Simulation summary

Calculations on Al(N(CH3)2)2(Me-amd) adsorbed on Al-terminated RuAl(100) (Me-amd: N,N'-dimethylacetamidinate) with detailed balance with unit sticking on rev-vdW-DF2 (remark: this method missed its lab check on binding energies) yield a log10 of the desorption rate constant in s⁻¹ (300 °C) of -0.9 and a log10 of the desorption rate constant in s⁻¹ (400 °C) of 2.7. With detailed balance with unit sticking on RPBE//rev-vdW-DF2, we obtain for CH3CH(CH3)NH2 adsorbed on the Al/Cu-terminated (101) surface of θ-CuAl2 (remark: the same calculation in rev-vdW-DF2 missed its lab check on binding energies) a log10 of the desorption rate constant in s⁻¹ (200 °C) of 12.4, a log10 of the desorption rate constant in s⁻¹ (300 °C) of 13.1 and a log10 of the desorption rate constant in s⁻¹ (400 °C) of 13.6. With detailed balance with unit sticking on optB88-vdW//rev-vdW-DF2, we obtain for CH3CCH adsorbate on Ni2Al3(10-11), Al-terminated (remark: the same calculation in rev-vdW-DF2 missed its lab check on binding energies) a log10 of the desorption rate constant in s⁻¹ (200 °C) of -10.8, a log10 of the desorption rate constant in s⁻¹ (300 °C) of -5.9 and a log10 of the desorption rate constant in s⁻¹ (400 °C) of -2.4. With detailed balance with unit sticking on RPBE//rev-vdW-DF2, we obtain for HCN on the Al-terminated (110) surface of D0₂₃ ZrAl3 (remark: the same calculation in rev-vdW-DF2 missed its lab check on binding energies) a log10 of the desorption rate constant in s⁻¹ (200 °C) of 5.5, a log10 of the desorption rate constant in s⁻¹ (300 °C) of 7.5 and a log10 of the desorption rate constant in s⁻¹ (400 °C) of 8.9.